First-principles data

Within r2SCAN+rVV10, the (101) facet of MgZr4Pt4Au2Pb4Sn in I-4 (remark: may be polar) is found to have a surface energy γ of 1.43 J/m2.

The (310) facet of LuPa3N4 (lutetium protactinium nitride) in Cmmm was studied in r²SCAN, where its surface energy γ equals 2.03 J/m2.

Within r²SCAN, the (101) facet of Lu2FeIr5B2 (lutetium iron iridium boride) in P4/mbm is found to have a surface energy γ of 2.42 J/m2.

The (21-30) surface of YHfRe3Os in P63mc was studied in r²SCAN, where its surface energy γ equals 2.66 J/m2.

Within r²SCAN, the (21-30) facet of Sr-Ni-In compound SrNi3In2 in P6/mmm (no spin) is found to have a surface energy γ of 1.19 J/m2.

Within r²SCAN, the (10-12) facet of Na3Ge3SbSi2O14 in P321 is found to have a surface energy γ of 1.16 J/m2.

The (101) facet of RbCuTe (rubidium copper telluride) in Cmcm was studied in r²SCAN, where its surface energy γ equals 0.18 J/m2.

The (121) facet of ErRh3Ge2 (erbium rhodium germanide) in Imma was studied in r²SCAN, where its surface energy γ equals 1.55 J/m2.

The (102) facet of BaVO3Cl in Pnma was studied in r²SCAN, where its surface energy γ equals 0.44 J/m2.

The (13-41) facet of KIn3Cl4 (potassium indium chloride) in R3m was studied in r2SCAN+rVV10 (remark: perhaps lowered by a distortion), where its surface energy γ equals 0.27 J/m2.

The (1-10) surface of Sr2CuO2(O2) in P-1 was studied in r2SCAN+U+rVV10, where its surface energy γ equals 0.83 J/m2.

The (102) surface of RhPtGe4 in P4/mmm was studied in r²SCAN, where its surface energy γ equals 0.95 J/m2.

Within r²SCAN, the (100) facet of LiAlW2N4 (lithium aluminum tungsten nitride) in Pnnm (remark: may be polar) is found to have a surface energy γ of 3.63 J/m2.

The (0001) surface of LiAlNb2TeSe3Cl3 in R3 was studied in r2SCAN+rVV10, where its surface energy γ equals 0.07 J/m2.

Within r²SCAN, the (001) facet of Ce2Ta4C5 (cerium tantalum carbide) in C2/m is found to have a surface energy γ of 1.30 J/m2.

The (001) facet of Cs2Li2CuGaS4 in Ibam was studied in r²SCAN (remark: may be polar), where its surface energy γ equals 0.95 J/m2.

Within r²SCAN, the (11-28) facet of Ca4CuAsS3 in P6_3/mmc is found to have a surface energy γ of 0.99 J/m2.

The (201) facet of Ti-Tc-Fe compound Ti2TcFe in P4/mmm was studied in r²SCAN, where its surface energy γ equals 2.71 J/m2.

Within r2SCAN+rVV10, the (30-1) facet of Pb6Y2HfSn2Te13 in P-1 is found to have a surface energy γ of 0.36 J/m2.

Within r²SCAN, the (010) surface of SrLaPrCo2ThO8 in Cm is found to have a surface energy γ of 1.22 J/m2.

The (001) surface of KY2CuSe4 in Cmcm was studied in r2SCAN+rVV10, where its surface energy γ equals 0.60 J/m2.

Within r2SCAN+rVV10, the (101) facet of BeGa2Te4 (beryllium gallium telluride) in I-4 (remark: may be polar) is found to have a surface energy γ of 0.52 J/m2.

The (101) facet of Tb2ZnS4 (terbium zinc sulfide) in Pnma was studied in r²SCAN, where its surface energy γ equals 0.68 J/m2.

Within r2SCAN+rVV10, the (01-18) surface of GaAlSbAs in R3m is found to have a surface energy γ of 0.75 J/m2.